Simulation summary

With RPBE, we obtain for the Ti adatom on Si-terminated C49 TiSi2(110) (top atoms shifted to the lowest form found in the cut's own cell) (remark: the same calculation in r2SCAN missed its lab check on pure metals' adatoms; its lowest form is Si vacancy plus Ti on Si's site plus 2 × Si adatom; a lower path may exist; a lower form of the defect may exist; may not be converged with the cell's size; uses lower magnetic states in which it wasn't relaxed; this form of the face wouldn't be stable in equilibrium) a hopping barrier across [001] measured from the deepest metastable state on the hop path of 2.03 eV and an E‡ for migration at right angles to [001], relative to the unreconstructed defect configuration of 1.82 eV.